Relaxed structures from a DFT study of Ag on Ge's site in GeO2 (P42/mnm)

They can include metastable forms and reference structures, such as a clean host or a free molecule. Learned potentials proposed many of the starting structures, and made any amorphous part.

A periodic cell (AgGe47O96, charge -1, net moment 2 μB), relaxed in HSE06:
144
Lattice="0 8.8233 8.6103 8.8233 0 -8.6103 0 8.8233 -8.6103" pbc="T T T"
O 7.457 7.456 -14.34
O 7.974 5.272 -12.918
Ge 6.62 6.619 -12.916
O 5.272 7.974 -12.918
O 7.968 9.678 -12.882
Ge 6.615 11.031 -12.909
Ge 8.817 4.413 -11.484
O 7.469 7.469 -11.472
Ge 4.413 8.817 -11.484
O 5.764 10.174 -11.477
O 7.473 11.883 -11.477
O 3.571 9.679 -10.055
O 5.269 12.378 -10.055
O 7.968 14.075 -10.055
O 7.965 5.266 -10.043
Ge 6.616 6.616 -10.045
O 5.266 7.965 -10.043
O 7.969 9.678 -10.038
Ge 6.613 11.033 -10.045
O 7.48 3.045 -8.611
Ge 4.412 4.412 -8.611
Ge 8.821 4.401 -8.611
O 5.762 5.762 -8.611
O 3.045 7.479 -8.611
O 7.47 7.47 -8.611
Ge 4.402 8.821 -8.611
O 5.763 10.175 -8.612
O 7.471 11.884 -8.611
Ge 6.622 2.202 -7.159
O 5.265 3.558 -7.178
O 3.558 5.265 -7.178
O 7.965 5.266 -7.18
Ge 2.202 6.621 -7.159
Ge 6.616 6.616 -7.178
O 5.266 7.965 -7.18
O 3.571 9.679 -7.168
O 7.969 9.678 -7.185
Ge 6.613 11.033 -7.178
Ge 2.227 11.05 -7.17
O 5.269 12.378 -7.168
O 7.968 14.075 -7.167
Ge 6.596 15.419 -7.17
O 7.918 0.906 -7.004
O 0.906 7.918 -7.004
O 7.469 7.469 -5.751
O 5.725 1.379 -5.719
O 3.06 3.06 -5.74
O 7.444 3.098 -5.719
Ge 4.412 4.412 -5.739
Ge 8.817 4.413 -5.739
O 1.379 5.725 -5.719
O 5.763 5.763 -5.74
O 3.098 7.444 -5.719
Ge 0 8.823 -5.706
Ge 4.413 8.817 -5.739
O 1.367 10.19 -5.73
O 5.764 10.174 -5.746
O 3.068 11.891 -5.736
O 7.473 11.883 -5.746
Ge 4.412 13.235 -5.741
O 5.756 14.578 -5.736
O 5.263 3.56 -4.301
O 3.561 5.263 -4.301
O 7.974 5.272 -4.305
Ge 2.208 6.615 -4.299
Ge 6.62 6.619 -4.307
O 0.855 7.968 -4.272
O 5.272 7.974 -4.305
O 3.552 9.672 -4.308
O 7.968 9.678 -4.341
Ge 2.204 11.027 -4.305
Ge 6.615 11.031 -4.314
O 0.849 12.375 -4.308
O 5.263 12.384 -4.311
O 3.561 14.086 -4.311
O 3.068 3.068 -2.877
Ge 4.412 4.412 -2.872
O 1.351 5.764 -2.867
O 5.755 5.755 -2.877
O 3.06 7.473 -2.867
O 7.457 7.456 -2.883
Ge 0 8.823 -2.854
Ge 4.41 8.83 -2.873
O 1.355 10.178 -2.862
O 5.725 10.202 -2.894
O 3.06 11.883 -2.872
O 7.445 11.921 -2.894
Ge 0.007 13.233 -2.873
Ge 4.412 13.235 -2.874
O 1.379 14.548 -2.894
O 5.763 14.586 -2.872
O 3.099 16.267 -2.894
O 7.918 9.729 -1.608
O 0.906 16.741 -1.608
Ge 6.622 11.025 -1.454
Ge 2.202 15.444 -1.454
Ge 2.227 2.227 -1.443
O 0.856 3.571 -1.445
O 3.555 5.268 -1.444
Ge 2.21 6.613 -1.434
Ge 6.596 6.596 -1.443
O 0.855 7.968 -1.428
O 5.252 7.967 -1.445
O 3.557 9.682 -1.432
Ge 2.208 11.031 -1.435
O 0.859 12.38 -1.432
O 5.265 12.381 -1.435
O 3.559 14.088 -1.435
Ag 0 0 -0.001
O 1.446 1.445 -0.001
O 3.098 3.097 -0.001
Ge 4.412 4.412 -0.001
O 5.726 5.726 -0.001
O 1.352 5.762 -0.001
O 7.378 7.378 -0.001
O 3.061 7.471 -0.001
Ge 0 8.823 -0.001
Ge 4.422 8.825 -0.001
O 1.353 10.176 -0.001
O 5.778 10.167 -0.001
O 3.061 11.884 -0.001
Ge 0.002 13.245 -0.001
O 1.344 14.601 -0.001
O 0.856 3.571 1.443
O 3.555 5.268 1.442
Ge 2.211 6.613 1.432
O 0.855 7.968 1.425
O 5.252 7.967 1.443
O 3.557 9.682 1.43
Ge 2.208 11.031 1.432
O 0.859 12.38 1.43
O 1.351 5.764 2.864
O 3.06 7.472 2.864
Ge 0 8.823 2.852
Ge 4.41 8.83 2.871
O 1.355 10.177 2.86
Ge 0.007 13.233 2.871
Ge 2.208 6.615 4.296
O 0.855 7.968 4.269
O 3.552 9.672 4.305
Ge 2.204 11.027 4.303
O 0.849 12.375 4.305
Ge 0 8.823 5.703
O 1.367 10.19 5.727
